{"formula": "D022 Ni3W", "xc": "PET-OMat-S (machine-learned potential)", "formation energy [eV/atom]": -0.08}
{"formula": "CLa2", "sg": "P4/mmm", "xc": "TM", "formation energy [eV/atom]": 0.02}
{"formula": "TaTi2Mo3", "sg": "P4/mmm", "xc": "DFT (PBEsol)", "formation energy [eV/atom]": -0.08}
{"formula": "BaNa4Sb2", "sg": "R-3m", "xc": "DFT (PBEsol)", "formation energy [eV/atom]": -0.60}
{"formula": "Si6Ti2Zr", "sg": "C222", "xc": "MS1", "formation energy [eV/atom]": -0.37}
{"formula": "Al2LaMg2Mn4Sc", "sg": "C222", "xc": "AM05", "formation energy [eV/atom]": 0.19}
{"formula": "BiF4Fr2H2K", "sg": "I4/mmm", "xc": "r2SCAN meta-GGA", "formation energy [eV/atom]": -1.87}
{"formula": "CNb2O3Zr2", "sg": "Cmmm", "xc": "r2SCAN meta-GGA", "formation energy [eV/atom]": -1.80}
{"formula": "Al4As4CdO4Zn3", "sg": "P1", "xc": "r2SCAN meta-GGA", "formation energy [eV/atom]": -1.13}
{"formula": "Co3NiGa4Ge4", "sg": "I-42m", "xc": "r2SCAN meta-GGA", "remark": "not the ground state", "formation energy [eV/atom]": -0.16}
{"formula": "As4B3In2Sb", "sg": "Cm", "xc": "DFT (PBEsol)", "formation energy [eV/atom]": 0.18}
{"formula": "AsB2In2Sb3", "sg": "P-4m2", "xc": "DFT (PBEsol)", "formation energy [eV/atom]": 0.30}
{"formula": "La2Se3", "sg": "Fddd", "xc": "SOGGA11", "formation energy [eV/atom]": -2.04, "experiment": "La2Se3 (cubic, I-43d): formation enthalpy -933 kJ/mol (298 K)"}
{"formula": "AlV5", "sg": "Cmmm", "xc": "r2SCAN meta-GGA", "formation energy [eV/atom]": -0.13}
{"formula": "Ta2Ru2NiCo3", "sg": "C2/m", "xc": "HSE06 hybrid DFT", "formation energy [eV/atom]": 0.00}
{"formula": "AsHgISr", "sg": "R-3m", "xc": "r²SCAN+rVV10", "remark": "doubtful: it includes the strain energy of another functional's geometry", "formation energy [eV/atom]": -1.13}
{"formula": "BaBr2I2Sr", "sg": "Pmn21", "xc": "rev-vdW-DF2", "remark": "doubtful: it includes the strain energy of another functional's geometry", "formation energy [eV/atom]": -2.31}
{"formula": "NbWSeTe3", "sg": "P3m1", "xc": "r²SCAN+rVV10", "formation energy [eV/atom]": -0.42}
{"formula": "Br5K2Ni", "sg": "I4mm", "xc": "SevenNet-l3i5 (machine-learned potential)", "formation energy [eV/atom]": -1.07}
{"formula": "Ge2S3Te", "sg": "P3m1", "xc": "r²SCAN-L", "remark": "doubtful: it includes the strain energy of another functional's geometry", "formation energy [eV/atom]": -0.13}
{"formula": "Se4Sr5Te", "sg": "I4/m", "xc": "r²SCAN+rVV10", "formation energy [eV/atom]": -2.30}
{"formula": "LaY2TiO", "sg": "P4/mmm", "xc": "DFT (PBEsol)", "formation energy [eV/atom]": -1.07}
{"formula": "ZrPtS2Se2", "sg": "C2/m", "xc": "rVV10", "formation energy [eV/atom]": -0.83}
{"formula": "Cd2AgAlTe4", "sg": "I-42m", "xc": "r²SCAN+rVV10", "formation energy [eV/atom]": -0.45}
{"formula": "AlGaIn2SSeTe2", "sg": "Cm", "xc": "DFT-LDA", "formation energy [eV/atom]": -0.46}
{"formula": "Ba3Pb2S6Sn", "sg": "C2", "xc": "r2SCAN meta-GGA", "formation energy [eV/atom]": -1.51}
{"formula": "Bi2CdSn", "sg": "I-42d", "xc": "PET-OMAD-S (machine-learned potential)", "formation energy [eV/atom]": 0.11}
{"formula": "BaNi3Zn2", "sg": "P6/mmm", "xc": "HSE06 hybrid DFT", "formation energy [eV/atom]": -0.12}
{"formula": "IrPtW2", "sg": "Pmm2", "xc": "DFT (PBEsol)", "formation energy [eV/atom]": -0.31}
{"formula": "GeNiPtSi", "sg": "Pmc21", "xc": "r²SCAN+rVV10", "formation energy [eV/atom]": -0.45}
{"formula": "CuRh2W", "sg": "I4/mmm", "xc": "MACE-MPA-0 (machine-learned potential)", "formation energy [eV/atom]": -0.15}
{"formula": "Cd4HgSSe4", "sg": "R3m", "xc": "r²SCAN+rVV10", "formation energy [eV/atom]": -0.64}